Calculations on an H atom (of a hydroxyl; nearest O at 0.989 and 1.73 Å; its O has Ga at 1.92 Å (which has 4 O), Zn at 2.17 Å (4 O), In at 2.19 Å (6 O)) at interstitial H (charge +1; as a hydroxyl; nearest metals Ga at 2.4 Å, Zn at 2.6 Å, Ga at 2.6 Å, In at 2.7 Å and In at 2.7 Å) in amorphous phase of InGaZnO4 (270 K/ps quench) with r²SCAN (remark: such values missed their lab check, which had only other elements; a learned potential made the glass) yield a quadrupole coupling C_Q of ²H of 0.219 MHz and a field-gradient asymmetry η of 0.00.